DFT results

Sc3GaAl2P6 (C222) by r2SCAN (remark: doubtful: the cell and its end members may not have kept one structure) → ΔH<sub>mix</sub> relative to Ga<sub>2</sub>AlP<sub>3</sub> (C222) and Sc<sub>2</sub>AlP<sub>3</sub> (C222) 35.19 meV atom⁻¹